Computed values

ZnMoF5 (space group C2/c) was studied in r2SCAN+U, where its average volume per atom equals 13.7 Å³ per atom.
TlPbInF6 (space group Imma) was studied in r²SCAN, where its F 2p electron count per atom (filled states) equals 5.6 and its F 2p-band center vs. VBM (occupied states) equals -2.65 eV.
ScVO8Se2 (space group P2_1/c) was studied in r²SCAN, where its bulk modulus B0 equals 37 GPa.
Within r2SCAN+U, UAg3Cl8 (space group C222) is found to have an Ag–Cl nearest-neighbor distance of 2.44 angstrom and a U–Cl nearest-neighbor distance of 2.48 angstrom.
Al2GaMg8 (space group Immm) was studied in r²SCAN, where its ε′(633 nm) equals -34 and its ε2 at 633 nm equals 37.
Ga3RhY2 (space group P6_3/mmc) was studied in r²SCAN, where its reflectance trough wavelength equals 420 nm and its minimum reflectance of the dip equals 46 %.
Ni2RhPd (space group P4/mmm) was studied in r²SCAN (remark: metallic, and in good metals electrons carry most of the heat), where its ratio of bulk to shear moduli (K/G) equals 2.25, its longitudinal sound velocity equals 5.62 km/s, its transverse elastic wave velocity vt equals 2.97 km/s, its mean acoustic wave velocity equals 3.32 km/s, its TD equals 424 K and its lower limit of lattice thermal conductivity equals 1.2 W/m-K.
Mn3Te2Se2 (space group C2/m) was studied in r²SCAN, where its Mn 3d electron count per atom (filled states) equals 5.4, its normalized first moment of the occupied Mn 3d projected density of states about EF equals -3.37 eV, its Te 5s electron count per atom (filled states) equals 1.9, its normalized first moment of the occupied Te 5s projected density of states about EF equals -11.35 eV, its Te 5p electron count per atom (filled states) equals 4.6 and its normalized first moment of the occupied Te 5p projected density of states about EF equals -2.93 eV.
Al3Bi5Cl12 (space group R-3c) was studied in r2SCAN+rVV10 shifted to the HSE06 gap, where its zero-frequency electronic refractive index equals 2.28, its high-frequency dielectric constant equals 5.20, its real refractive index (589 nm) equals 2.57, its long-wavelength birefringence equals 0.234, its birefringence Δn at 589 nm equals 0.371 and its photon energy at which the direct absorption coefficient reaches 1 μm⁻¹ equals 2.47 eV.
SnGe3Te4 (space group Pmn2_1) was studied in r2SCAN+rVV10, where its Vzz(Sn) equals -2.36 ×10²¹ V/m² and its Sn-site field-gradient asymmetry parameter equals 0.84.
Np2In5Cl12 (space group C2/m) was studied in r2SCAN+U, where its distance to the convex hull equals 54 meV per atom and its crystallographic density Dx equals 4.41 g cm⁻³.
BaSiF6 (space group Fm-3m) was studied in r²SCAN, where its distance to the convex hull equals 85 meV per atom, its cohesive energy per atom equals 5.25 eV atom⁻¹ and its crystallographic density Dx equals 2.95 g cm⁻³. Experimentally, BaSiF6 (rhombohedral, R-3m) has a density of 4.29 g/cm³.
Gd4Hf3O12 (space group P-1) was studied in r²SCAN, where its calculated smallest direct band-gap energy Eg,dir equals 4.65 eV and its calculated Eg (with SOC) equals 4.53 eV.
LaAcCuO4 (space group I4mm) was studied in r²SCAN, where its separation of the two highest valence bands in the VBM spin channel equals 0.21 eV.
Within r²SCAN, Ni4BaAs2 (space group R-3m) is found to have a CIELAB lightness L* of 74, an a* value of 5, a b* coordinate in CIELAB colour space of 6 and a C* of 8.
TiCoAl (space group P-62m) was studied in r²SCAN, where its bulk modulus B0 equals 149 GPa.